DFT results

Crystal & Space group & Theory & Remark & Energy given off in reacting with ice [eV per molecule] \\
\hline
USb & R-3m & r²SCAN+rVV10 & - & 3.05 \\
hexagonal UNiGa & P-62m & r2SCAN & - & 3.17 \\
rhombohedral UPtGe & R3m & r2SCAN & the crystal is unstable & 3.26 \\
tetragonal FeU2N2 & I4/mmm & r2SCAN & the crystal is unstable & 3.48 \\
orthorhombic UFeNi & Imma & r2SCAN & the crystal is unstable & 5.86 \\
hexagonal UZr2 & P-6m2 & r2SCAN & the crystal is unstable & 6.79 \\
trigonal UCu2P2 & P-3m1 & r2SCAN & - & 0.83 \\
hexagonal U2PN & P63/mmc & r²SCAN+rVV10 & the crystal is unstable & 4.64 \\
UPdAs & C2/m & r2SCAN & the crystal is unstable & 2.13 \\
rhombohedral U2AsP & R-3m & r2SCAN & - & 2.06 \\